Calculated properties

PET-OMAD-S (machine-learned potential) predicts that the (0001) surface of 4H-Cu [P63/mmc] (10.4 Å film) has a surface energy of 1.63 J/m². Experimentally, Cu (fcc, Fm-3m) has a mean surface energy of 1.75 J/m².
GGA-PBE predicts that cubic scandium nitride(110) (16.0 Å film) has a surface energy of 2.65 J/m².
MACE-MPA-0 (machine-learned potential) predicts that the (11-20) surface of BaCaGa4P4 [P-3m1] (3.9 Å film) has a surface energy of 0.53 J/m².
GGA-PBEsol predicts that Mo1 Ni1(101) [P4/mmm] (12.8 Å film) has a surface energy of 2.58 J/m².
LDA predicts that the (11-20) surface of MgZnSSe [P3m1] (8.1 Å film) has a surface energy of 0.47 J/m².
r²SCAN gives N2 Sc1 Y1(110) [P4/mmm] (7.0 Å film) (remark: doubtful: it includes the strain energy of another functional's geometry) a surface energy of 1.08 J/m².
WC predicts that Pd1 Sn4(110) [Ccce] (11.2 Å film) (remark: doubtful: it includes the strain energy of another functional's geometry) has a surface energy of 0.75 J/m².
SevenNet-l3i5 (machine-learned potential) predicts that C1 O1 V2(11-20) [R-3m] (4.4 Å film) has a surface energy of 2.27 J/m².
MACE-MPA-0 (machine-learned potential) gives ordered Mg0.75Zn0.25O(100) [I4/mmm] (4.3 Å film) a surface energy of 0.74 J/m².
GGA-PBE gives Cu1 Ga1 S1 Se1(010) [Cc] (7.7 Å film) (remark: doubtful: it includes the strain energy of another functional's geometry) a surface energy of 0.34 J/m².
GGA-PBE predicts that Al1 N6 Sc3 Y2(010) [C2/m] (4.9 Å film) has a surface energy of 2.50 J/m².
WC predicts that ordered Hf0.5Zr0.5N(110) [P4/mmm] (4.6 Å film) (remark: doubtful: it includes the strain energy of another functional's geometry) has a surface energy of 1.73 J/m².
PET-OMAD-S (machine-learned potential) predicts that hexagonal tungsten(VI) oxide(11-20) [P6/mmm] (12.4 Å film) has a surface energy of 1.35 J/m².
PBE+D3(BJ) predicts that Al2 Si2 Sr1(10-11) [P-3m1] (13.0 Å film) (remark: doubtful: it includes the strain energy of another functional's geometry) has a surface energy of 0.80 J/m².
r²SCAN predicts that As1 Nb1 P1 Ta1(010) [Pc] (4.8 Å film) has a surface energy of 1.75 J/m².
GGA-PBE gives Fe3 Sn1(0001) [P63/mmc] (8.5 Å film) (remark: doubtful: it includes the strain energy of another functional's geometry) a surface energy of 1.49 J/m².
GGA-PBE predicts that the (100) surface of D022 VAl3 [I4/mmm] (9.4 Å film) has a surface energy of 1.89 J/m².
PBE+U gives rutile vanadium dioxide(100) (6.9 Å film) (remark: doubtful: it includes the strain energy of another functional's geometry) a surface energy of 0.73 J/m².
MEAM (force field) predicts that the (0001) surface of Co2Ni [P-3m1] (18.0 Å film) has a surface energy of 1.73 J/m².
AM05 predicts that Ge1 Pt2 Si1 Ti2(11-20) [R3m] (8.3 Å film) (remark: doubtful: it includes the strain energy of another functional's geometry) has a surface energy of 2.25 J/m².
AM05 gives Ba1 Pt1 Si3(100) [I4mm] (4.4 Å film) (remark: doubtful: it includes the strain energy of another functional's geometry) a surface energy of 1.01 J/m².
LDA gives Ga4 Ni1 Zn1(100) [C2/m] (6.7 Å film) (remark: doubtful: it includes the strain energy of another functional's geometry) a surface energy of 1.03 J/m².
PET-OMAD-S (machine-learned potential) gives the (10-11) surface of Li2ZrN2 [P-3m1] (7.5 Å film) a surface energy of 2.09 J/m².
GGA-PBE gives a (001) slab of Ca2Sn (dicalcium stannide) [Pnma] (14.4 Å film) a surface energy of 0.95 J/m².